Formula; Symmetry; Case; Functional; Remark; Result; expt.
Co-Pd compound Co5Pd2; Immm; treated as non-magnetic; DFT (LDA); doubtful: it includes the strain energy of another functional's geometry; total energy with respect to the ferromagnetically initialised solution 137.8 meV per Co atom; -
SiC; P-4m2; +1% biaxial strain in the (001) plane; DFT-HSE06; -; calculated E_g 0.00 eV; unstrained SiC (4H): band gap = 3.2 eV (approximate value)
C38H22; P2_1/c; P = 2 GPa; DFT (LDA); doubtful; effective mass of electrons 2.63 mₑ; -
Ti2As (titanium arsenide); Pnma; -; r2SCAN+rVV10; -; calculated E_g 0.00 eV; -
Ti3Nb2C4 (titanium niobium carbide); C2/m; -1.2% equibiaxial strain in (010); PET-OMat-S (machine-learned potential); -; "strain energy per atom 5.068 meV per atom; mean in-plane stress (negative in compression) -5.860 GPa"; -
CsVI6 (cesium vanadium iodide); F-43m; -; optPBE-vdW; -; net spin moment 0.04 μ_B/atom; -
tungsten mononitride; P6_3mc; -; DFT (LDA); doubtful: it includes the strain energy of another functional's geometry; energy difference ΔE with respect to the Pnma phase 188.8 meV per atom; -
SrTiN2O8; C2/c; -1.2% equibiaxial strain in (100); CHGNet 0.3.0+D3(BJ) (machine-learned potential); -; "strain energy per atom 1.422 meV per atom; mean in-plane stress (negative in compression) -1.756 GPa"; -